First-principles data

A random distribution of interstitial carbon in cobalt monosilicide (space group P213) (6.2 for every 100 sites of the host lattice, starting from ferromagnetic order, stationary atoms, mean over transport directions) was studied in r²SCAN + Kubo-Greenwood on PBEsol geometries (remark: not checked against measurements; unreliable and perhaps mostly an artifact, as the method gives even the perfect crystal a sizable resistivity; the host has few or slow carriers, so it may be off severalfold; the interstitials may not be on their most stable site; another site could change it twofold or more; a cell changed shape, which a film might not allow; not fully relaxed; this functional tends to overestimate metals' moments), where its spin-up residual resistivity (spin parallel to the initial moments) equals 760 micro-ohm cm and its spin-resolved residual resistivity for spin opposite to the starting magnetization equals 860 micro-ohm cm.
Within PBEsol + Kubo-Greenwood, antisite disorder in RuAl (space group Pm-3m) (long-range order parameter 0.91, where 1 is ordered and 0 random, begun with parallel moments, atoms at rest, averaged over directions) (remark: not checked against measurements) is found to have a spin-up residual resistivity (spin parallel to the initial moments) of 88 micro-ohm cm and a spin-resolved residual resistivity for spin opposite to the starting magnetization of 88 micro-ohm cm.